Calculated properties

formula & space group & system & functional & remark & surface energy σ [J/m^2] \\
\hline
Sc$_2$RuSn & P4/mmm & (110) facet, 6.8 Å film & DFT-LDA & doubtful: it includes the strain energy of another functional's geometry & 1.6 \\
filled β-Mn-type Mo$_3$Pd$_2$N & - & (001) facet, 8.5 Å film & PET-MAD-S 1.6 (machine-learned potential) & - & 2.8 \\
Ca2Au2Cu & Immm & (100) surface, 4.2 Å film & r2SCAN meta-GGA & - & 0.9 \\
Ca$_4$Pd$_2$Au & R$\bar{3}$m & (0001) facet, 8.1 Å film & r2SCAN+SOC & - & 0.5 \\